Computed values

| formula | space group | case | functional | remark | result |
|---|---|---|---|---|---|
| Hf2ZnAl | Amm2 | - | r2SCAN meta-GGA | - | density of states within about 0.2 eV of the Fermi energy 0.640 states/eV per atom; Fermi-surface average of vF 4.584 10⁵ m/s; energy per atom referenced to the Pmmm structure -56.58 meV/atom |
| Pd2Co3In3 | P-62m | - | GGA-PBEsol | - | density of states within about 0.2 eV of the Fermi energy 1.146 states/eV per atom; DOS spin polarization near EF -70.60 %; largest on-site spin moment 1.379 Bohr magnetons |
| Ni3Cu2Ga | Cmmm | +3% uniaxial strain parallel to [001] | WC | - | density of states within about 0.2 eV of the Fermi energy 0.594 states/eV per atom |
| Al3IrO | R-3c | - | OFR2 | - | density of states within about 0.2 eV of the Fermi energy 0.271 states/eV per atom |
| Mg2ScAs2 | P-3m1 | - | r²SCAN+D3(BJ)-ATM | - | density of states within about 0.2 eV of the Fermi energy 0.437 states/eV per atom |
| PtAg6 | I4/mmm | in the NiAg6 lattice | r2SCAN meta-GGA | - | density of states within about 0.2 eV of the Fermi energy 0.285 states/eV per atom |
| PtSi4 | Ccce | - | SCAN | - | density of states within about 0.2 eV of the Fermi energy 0.086 states/eV per atom |
| Nb8Si | I4/mmm | - | r2SCAN meta-GGA | - | density of states within about 0.2 eV of the Fermi energy 0.945 states/eV per atom |
| Co3Si | P63/mmc | - | r2SCAN meta-GGA | - | density of states within about 0.2 eV of the Fermi energy 0.773 states/eV per atom; DOS spin polarization near EF -46.60 %; largest on-site spin moment 1.386 Bohr magnetons |
| Zr2Nb2Ge3 | C2/m | (001) biaxial strain, ε = +2.25% | HSE06 hybrid DFT | - | density of states within about 0.2 eV of the Fermi energy 0.333 states/eV per atom; strain energy 13.91 meV/atom; avg. in-plane stress (+ = tension) 5.204 GPa |
| 1T-MoS2 | - | - | v2-sregTM | - | density of states within about 0.2 eV of the Fermi energy 0.424 states/eV per atom; Fermi-surface average of vF 3.833 10⁵ m/s |
| MgSc2N | P63/mmc | (0001) biaxial strain, ε = -3% | vdW-DF | - | density of states within about 0.2 eV of the Fermi energy 1.005 states/eV per atom |
| PdAg6 | R-3m | under an applied pressure of 10 GPa | OFR2 | - | density of states within about 0.2 eV of the Fermi energy 0.260 states/eV per atom |
| SrCa3Cu4 | P3m1 | -1% uniaxial strain along [1-100] | HSEsol | - | density of states within about 0.2 eV of the Fermi energy 0.439 states/eV per atom |
| rutile RuO2 | - | biaxially strained by +1% in the (110) plane, cell otherwise fixed | AM05 | - | density of states within about 0.2 eV of the Fermi energy 0.618 states/eV per atom; strain energy 4.440 meV/atom; avg. in-plane stress (+ = tension) 7.314 GPa |
| ZrWSe2Te2 | P-3m1 | - | v2-sregTM | - | density of states within about 0.2 eV of the Fermi energy 0.491 states/eV per atom |
| CdSn4S2Te3 | I4/mmm | - | GGA-PBEsol | - | density of states within about 0.2 eV of the Fermi energy 0.251 states/eV per atom |
| Co4Ni3Cu | P2/m | - | PBEsol+SOC | - | density of states within about 0.2 eV of the Fermi energy 1.064 states/eV per atom; largest on-site spin moment 1.686 Bohr magnetons; maximum on-site orbital magnetic moment (absolute value) 0.078 Bohr magnetons |
| Zr3TiSe | Pm-3m | - | GGA-PBEsol | - | density of states within about 0.2 eV of the Fermi energy 1.046 states/eV per atom |
| HfZrSTeSe2 | Pm | - | DFT-LDA | - | density of states within about 0.2 eV of the Fermi energy 0.107 states/eV per atom |
| V2Mn3CoSn2 | R3m | - | WC | doubtful: the average over energy may be far from the value at the Fermi level itself, and can even change the other way | density of states within about 0.2 eV of the Fermi energy 0.431 states/eV per atom |
| MnNiGe | P63/mmc | - | DFT-LDA | - | density of states within about 0.2 eV of the Fermi energy 0.644 states/eV per atom; DOS spin polarization near EF -10.75 %; largest on-site spin moment 2.261 Bohr magnetons; spin-orbit-induced magnetic anisotropy energy (positive for an easy axis) 0.022 meV/atom; Ku 0.306 MJ/m³; orbital part of the moment on the most strongly magnetic element 0.011 Bohr magnetons |
| ordered Pd4Se0.5S0.5 | P-4 | - | GGA-PBEsol | - | density of states within about 0.2 eV of the Fermi energy 0.481 states/eV per atom |
| NiRuF6 | P312 | -3% uniaxial strain along [1-100] | AM05 | - | density of states within about 0.2 eV of the Fermi energy 0.588 states/eV per atom; DOS spin polarization near EF -99.41 %; largest on-site spin moment 1.641 Bohr magnetons |
| SrCd2Hg6 | Immm | - | AM05 | - | density of states within about 0.2 eV of the Fermi energy 0.338 states/eV per atom |
| Zr3TiC2Sn2 | P3m1 | +1.2% uniaxial strain parallel to [11-20] | optB86b-vdW | - | density of states within about 0.2 eV of the Fermi energy 0.444 states/eV per atom |
| TiRh4Zn2Ge | P4/mmm | (001) biaxial strain, ε = -1% | r²SCAN+SOC | - | density of states within about 0.2 eV of the Fermi energy 0.259 states/eV per atom |
| Mo2ReS4Se2 | Cm | - | DFT-LDA | doubtful: the average over energy may be far from the value at the Fermi level itself, and can even change the other way | density of states within about 0.2 eV of the Fermi energy 0.571 states/eV per atom |
| CdZn2BiSb | P-3m1 | - | AM05 | - | density of states within about 0.2 eV of the Fermi energy 0.335 states/eV per atom |
| TiRu3Al5 | Imm2 | - | TASK | - | density of states within about 0.2 eV of the Fermi energy 0.370 states/eV per atom |
| Hf3Fe2Cu | P4/mmm | - | DFT-LDA | - | density of states within about 0.2 eV of the Fermi energy 0.636 states/eV per atom |
| VCu8 | I4/mmm | in the VRh8 lattice | r²SCAN+D3(BJ) | - | density of states within about 0.2 eV of the Fermi energy 0.510 states/eV per atom; DOS spin polarization near EF 19.02 %; largest on-site spin moment 2.378 Bohr magnetons |